crystal; system; method; remark; result
methylated amorphous SiO₂ with 2.8 Si-CH₃/nm² and 1.4 OH/nm² (model of SiOCH); "reaction O-H* + Ru(tmm)(CO)3 → O-Ru(CO)3(tmm·H)* (Ru(tmm)(CO)3 = tricarbonyl(trimethylenemethane)ruthenium) at a full inhibitor layer of acetic acid (bound by AcOH + OH* → C2H3O2* + H2O; 0.7 per nm²), A = 1.45 nm², P = 10 Pa"; transition-state theory on rev-vdW-DF2//r²SCAN+rVV10; "not checked against measurements; one patch of a glass that a learned potential made; the slab may have a lower form; with estimated vibrations"; log10 of the rate constant of the reaction from the adsorbed state in s⁻¹ (250 °C) -11.0
gallium–barium neutral-atom pair in isolation; most stable electronic state found, E = 0 for the dissociated atoms; scalar-relativistic ωB97M-V; not checked against measurements; "interaction energy (0.7 Å apart) 812.3 eV; interaction energy (0.8 Å apart) 489.9 eV; interaction energy (0.9 Å apart) 300.4 eV; interaction energy (1 Å apart) 191.3 eV; interaction energy (1.1 Å apart) 126.6 eV; interaction energy (1.2 Å apart) 85.97 eV"